Computed values

| crystal | symmetry | system | functional | result |
|---|---|---|---|---|
| SnMgO2 | P4mm | at a pressure of 2 GPa | PBE+D3(BJ) | unit-cell edge length a 3.844 Å; calculated density 4.592 g/cm3; mean distance to the closest neighbouring atom 2.049 Å; shortest O nearest-neighbour distance 1.996 Å; first-shell O bond distance (max.) 2.208 Å; (V − V0)/V0 -7.441 % |
| BiNaS2 | I4_1/amd | +1% (001) biaxial strain | PBEsol | unit-cell edge length a 5.677 Å; c 11.57 Å; calculated density 5.273 g/cm3; mean distance to the closest neighbouring atom 2.803 Å; shortest Bi nearest-neighbour distance 2.791 Å; first-shell Bi bond distance (max.) 2.841 Å |
| ordered CdSe0.25Te0.75 | R3m | at a pressure of 4 GPa | PBE | unit-cell edge length a 4.482 Å; c 43.86 Å; calculated density 5.949 g/cm3; mean distance to the closest neighbouring atom 2.721 Å; shortest Te nearest-neighbour distance 2.771 Å; first-shell Te bond distance (max.) 2.795 Å |
| ordered Zr0.25Ti0.75Si | Pm | - | r2SCAN | unit-cell edge length a 5.085 Å; lattice parameter b 3.676 Å; c 6.651 Å; calculated density 4.638 g/cm3; mean distance to the closest neighbouring atom 2.507 Å; lattice parameter β (conventional cell) 90.64 ° |